wurtzite zinc selenide | r2SCAN shifted to the HSE06 gap | zero-frequency electronic refractive index: 2.45 | optical dielectric constant: 5.99 | index of refraction at 589 nm: 2.61 | double refraction at long wavelengths: 0.018 | birefringence (λ = 589 nm): 0.017 | direct-transition absorption onset at α = 1 × 10⁴ cm⁻¹: 2.51 eV; vs experiment: ZnSe (F-43m): refractive index 2.61 (at 600 nm, CVD material); ZnSe (phase not stated): electronic permittivity 5.9 (optical dielectric constant)
Ac1 Bi1 O1 S2 (space group P4/nmm) | r2SCAN shifted to the HSE06 gap | zero-frequency electronic refractive index: 3.25 | optical dielectric constant: 10.5 | index of refraction at 589 nm: 3.90 | double refraction at long wavelengths: 0.790 | birefringence (λ = 589 nm): 1.188 | direct-transition absorption onset at α = 1 × 10⁴ cm⁻¹: 1.33 eV